Calculated properties

1. Ba₃Gd(BO₃)₃ (R-3): r2SCAN mean Bader charge on barium atoms 1.62 e, mean Bader charge on gadolinium atoms 2.21 e, mean Bader charge on boron atoms 2.39 e, mean Bader charge on oxygen atoms -1.58 e
2. Ti₆ZnIn (Pm-3): r2SCAN G 68.7 GPa, Young's modulus (Y) 170 GPa, Poisson's ratio (μ) 0.24, ρ 5.69 g cm⁻³, bulk modulus (K) 108 GPa, universal elastic anisotropy index 0.09